Calculated properties

We ran B3LYP on rock-salt ytterbium(III) phosphide and found that its Yb spin magnetic moment ms is 0.92 μ_B. As measured, YbP (Fm-3m) has an ordered moment of 0.79 μB (for Yb).